crystal & symmetry & theory & remark & result \\
\hline
Ti2GaP & R-3m & HSE06 hybrid DFT & - & average volume per atom 16 Å3/atom \\
Cs4BeSb2 & R-3m & r2SCAN meta-GGA & - & heat of formation -0.5 eV atom⁻¹ \\
In4BiSb3S4 & P1 & r2SCAN+D3(BJ) & - & heat of formation -0.5 eV atom⁻¹ \\
In3PtSn8 & Pm-3m & HSE06 hybrid DFT & doubtful & DOS near E_F (about ±0.4 eV) 0.326 states/eV per atom \\